DFT results

Within r2SCAN+rVV10, triclinic Mg(BC4N4)2·6H2O (space group P-1) is found to have an E_form of -0.49 eV per atom.
Within r2SCAN meta-GGA, tetragonal Ga6Sc (space group P4/nbm) is found to have a real dielectric function ε1(633 nm) of -3.9 and an ε″(633 nm) of 38.
monoclinic Au3KSi2 (space group C2/m) was studied in r2SCAN meta-GGA, where its average net Bader charge per K atom equals 0.81 e, its average net Bader charge per Au atom equals -0.82 e and its average net Bader charge per Si atom equals 0.83 e.
Within r2SCAN meta-GGA, rhombohedral Pd3Ca2Li (space group R-3m) is found to have an E_form of -0.64 eV per atom.